First-principles data

DFT-PBE gives tetragonal Mg₂SnTiO₆ [P4mm] (remark: without LO-TO splitting) a top zone-centre optical mode of 827 cm⁻¹.